[RPBE] θ-tantalum mononitride (space group P-6m2, #187), diffusion of the As_N-V_N complex, path: the lowest for long-range travel within one plane (remark: a doubtful electronic state; not checked against measurements): Em = 4.67 eV